With r2SCAN meta-GGA, we obtain for MgWN2 [P63/mmc] a high-frequency dielectric constant ε∞ (r2SCAN) of 9.94.
Calculations on an As7BiGa8(331) slab [F-43m] with r2SCAN meta-GGA yield a surface energy σ of 0.8 J/m^2.